* β-gallium oxide, O-site C paired with Ga-site Ge, charge 0, at a 3-fold site of O and a 4-fold site of Ga, C1 symmetry, atom: the defect's C, with 1 Ge and 2 Ga as neighbours: DFT-r2SCAN largest eigenvalue of the on-site force-constant matrix (all other atoms held fixed) 33.1 eV/Å², on-site force constant along the intermediate principal axis (all other atoms fixed) 29.3 eV/Å², smallest eigenvalue of the on-site force-constant matrix with all other atoms held fixed 5.68 eV/Å²